DFT results

substitutional Zn at the Mo site 2.3 Å below the Mo/Si-terminated (110) surface of tetragonal MoSi<sub>2</sub> | rev-vdW-DF2 | height of Zn relative to the top atomic plane of the clean surface -1.95 Å | distance of Zn from the ideal lattice position 0.35 Å | distance from the zinc atom to its nearest silicon neighbor 2.67 Å | distance from the zinc atom to its nearest molybdenum neighbor 2.89 Å | Bader charge on Zn 0.25 e | largest atomic displacement in the host lattice 0.39 Å